{"compound": "Ag5ScSe4", "space_group": "No. 12", "method": "r²SCAN", "bulk modulus B0 [GPa]": 64}
{"compound": "C18H13Cl2NO2", "space_group": "No. 2", "method": "HSE", "computed bandgap [eV]": 3.60}